PBEsol gives a neutral P-on-Ni antisite (11-fold site) in Ni2P (P-62m) (27-atom cell) an average outward relaxation of the first-neighbor shell around the defect of 0.033 Å and a maximum change in position of a host atom of 0.306 Å.

PBEsol predicts that a neutral Zr-on-Hf antisite (site 2 of 2) in Hf2ZrTiO8 (P2) (36-atom cell) has an average outward relaxation of the first-neighbor shell around the defect of 0.016 Å and a maximum change in position of a host atom of 0.025 Å.

PBE gives a neutral Mg vacancy (site 1 of 2) in Mg4ZnS5 (C2/m) (30-atom cell) an average outward relaxation of the first-neighbor shell around the defect of 0.089 Å and a maximum change in position of a host atom of 0.135 Å.

rVV10 gives a neutral vacancy on the Te sublattice (site 2 of 4) in SnGe4SeTe4 (Cm, #8) (30-atom cell) an average outward relaxation of the first-neighbor shell around the defect of -0.307 Å and a maximum change in position of a host atom of 0.311 Å.

PBEsol gives a neutral C vacancy (site 2 of 3) in Hf4WC5 (R-3m) (30-atom cell) an average outward relaxation of the first-neighbor shell around the defect of 0.086 Å and a maximum change in position of a host atom of 0.086 Å.

PBE gives a neutral Si-on-C antisite (site 1 of 3) in SnSi4C5 (I-4m2, #119) (50-atom cell) an average outward relaxation of the first-neighbor shell around the defect of 0.264 Å and a maximum change in position of a host atom of 0.264 Å.

PBEsol gives a neutral Co-on-Ag antisite in CoAgAl2 (P4/mmm, #123) (32-atom cell) an average outward relaxation of the first-neighbor shell around the defect of -0.064 Å and a maximum change in position of a host atom of 0.081 Å.

PBEsol gives a neutral Si-on-Ge antisite (site 5 of 7) in Ge7Si3 (R3m) (30-atom cell) an average outward relaxation of the first-neighbor shell around the defect of -0.039 Å and a maximum change in position of a host atom of 0.042 Å.

PBE gives a neutral vacancy on the Ti sublattice in BaTiO3 (Cmm2, #35) (under +2.4% of biaxial strain in the (110) plane, 30-atom cell) an average outward relaxation of the first-neighbor shell around the defect of 0.316 Å and a maximum change in position of a host atom of 0.470 Å.

r2SCAN predicts that a neutral Al-on-Ti antisite in TiV3Al2C2 (P3m1, #156) (32-atom cell) has an average outward relaxation of the first-neighbor shell around the defect of 0.002 Å and a maximum change in position of a host atom of 0.015 Å.

r2SCAN gives a neutral Bi-on-Sb antisite in La4BiSb3 (Pm-3m, #221) (32-atom cell) an average outward relaxation of the first-neighbor shell around the defect of 0.024 Å and a maximum change in position of a host atom of 0.024 Å.

PBEsol gives a neutral vacancy on the Sc sublattice (site 2 of 4) in Sc4InAlN6 (Cm, #8) (36-atom cell) an average outward relaxation of the first-neighbor shell around the defect of 0.123 Å and a maximum change in position of a host atom of 0.150 Å.

PBEsol gives a neutral S-on-Sb antisite in Tl3SbS3 (R3m, #160) (28-atom cell) an average outward relaxation of the first-neighbor shell around the defect of -0.137 Å and a maximum change in position of a host atom of 0.149 Å.

PBEsol predicts that a neutral vacancy on the S sublattice in Cd2SSe (P3m1, #156) (36-atom cell) has an average outward relaxation of the first-neighbor shell around the defect of -0.327 Å and a maximum change in position of a host atom of 0.879 Å.

LDA gives a neutral N vacancy (next to 1 Al and 3 Sc) in ScAlN2 (R3m) (28-atom cell) an average outward relaxation of the first-neighbor shell around the defect of -0.018 Å and a maximum change in position of a host atom of 0.057 Å.

r2SCAN gives a neutral vacancy on the O sublattice (next to 1 Cu and 3 Sc) in ScCu2AlO4 (P-3m1, #164) (32-atom cell) an average outward relaxation of the first-neighbor shell around the defect of -0.107 Å and a maximum change in position of a host atom of 0.314 Å.

PBEsol gives a neutral O vacancy (next to 2 Ru and 1 W) in WRu2IrO8 (Cmmm) (24-atom cell) an average outward relaxation of the first-neighbor shell around the defect of -0.123 Å and a maximum change in position of a host atom of 0.136 Å.

PBEsol gives a neutral vacancy on the Ni sublattice (next to 2 As, 2 Ni and 4 P) in Ni2PAs (C2/m, #12) (32-atom cell) an average outward relaxation of the first-neighbor shell around the defect of -0.060 Å and a maximum change in position of a host atom of 0.265 Å.

r2SCAN gives a neutral Ge-on-Ti antisite (site 1 of 2) in Ti2Pt2GeSi (R3m) (24-atom cell) an average outward relaxation of the first-neighbor shell around the defect of -0.018 Å and a maximum change in position of a host atom of 0.037 Å.

PBE gives a neutral S-on-Sb antisite in KSbS2 (C2/c, #15) (32-atom cell) an average outward relaxation of the first-neighbor shell around the defect of -0.127 Å and a maximum change in position of a host atom of 0.298 Å.

PBEsol gives a neutral vacancy on the Sn sublattice in half-Heusler MgCuSn (24-atom cell) an average outward relaxation of the first-neighbor shell around the defect of 0.122 Å and a maximum change in position of a host atom of 0.122 Å.

PBE gives a neutral Rb-on-K antisite in RbKBrI (P4/mmm, #123) (32-atom cell) an average outward relaxation of the first-neighbor shell around the defect of 0.064 Å and a maximum change in position of a host atom of 0.066 Å.

PBE predicts that a neutral vacancy on the Li sublattice in LiMg (Amm2, #38) (under -1.5% of biaxial strain in the (10-10) plane, 32-atom cell) has an average outward relaxation of the first-neighbor shell around the defect of -0.009 Å and a maximum change in position of a host atom of 0.063 Å.

PBE predicts that a neutral vacancy on the Sn sublattice (site 2 of 2) in Sn3SiO8 (C2/m, #12) (36-atom cell) has an average outward relaxation of the first-neighbor shell around the defect of 0.119 Å and a maximum change in position of a host atom of 0.235 Å.